DFT results

Compound & Symmetry & Case & Method & Remark & Result \\
\hline
intermetallic Mg₅CdPt₄Au₂ & I4/mmm & at 10 GPa & r2SCAN meta-GGA & - & volume 15.3 A^3/atom \\
intermetallic Co₂NiPt₃Cu₆ & C2/m & - & DFT (PBEsol) & - & B0 211 GPa \\
Hf₃ZrCN₃ & Pmmm & - & DFT-LDA & - & calculated VBM–CBM gap 0.00 eV \\
Nb₃Ir₂NiZnAl₂ & Amm2 & - & DFT (PBEsol) & - & Debye temperature derived from elastic moduli 404.9 K \\
BiN₂F₅ & Immm & in the SbN₂F₅ lattice & HSE06+D3(BJ) & - & calculated VBM–CBM gap 4.80 eV \\
ZnCd₅S₄Te₂ & P1 & - & MACE-MPA-0 (machine-learned potential) & - & B0 45 GPa \\
tantalum aluminum boride (TaAlB) & Cmcm & - & DFT (PBEsol) & doubtful: it relaxed to a cell whose proportions differ from the given one's by over 8% & volume 12.4 A^3/atom \\
MgYNO & P4/mmm & - & DFT (PBEsol) & - & lowest zone-center optical phonon frequency (negative if imaginary) -58.53 cm^-1 \\
lanthanum palladium gallium silicide (LaPdGaSi) & R3m & - & optB88-vdW & - & ΔEf -0.78 eV atom⁻¹ \\
HfVSi2O7 & C2 & - & r2SCAN meta-GGA & - & volume 11.6 A^3/atom \\
intermetallic Sc₃Ru₂Tl & P4/mmm & - & rSCAN & doubtful: it includes the strain energy of another functional's geometry & ΔEf -0.60 eV atom⁻¹ \\
potassium cobalt oxide (KCoO₂) & P4/nmm & +1% (001) biaxial strain & PET-OMat-S (machine-learned potential) & not the ground state & E(ε) − E(0) 1.527 meV/atom; ⟨σ∥⟩ (tension positive) 1.683 GPa \\
HgMg₃SeTe₃ & Amm2 & - & r2SCAN meta-GGA & - & mh* (harmonic average over directions) 0.341 m_0; maximum zone-centre phonon frequency ω_max of the modelled cell 290.1 cm^-1 \\
tin cadmium zinc selenide (SnCdZn₆Se₈) & P4̄2m & - & HSE06 hybrid DFT & - & volume 25.6 A^3/atom \\
WC-type RuB & - & -1% (101̄0) biaxial strain & SG4 & without LO-TO splitting & highest phonon wavenumber at q = 0 (without LO–TO splitting) 590 cm^-1 \\
SrMg2TeO6 & R-3 & at 7.5 GPa & DD-RSH-CAM & - & calculated VBM–CBM gap 7.45 eV \\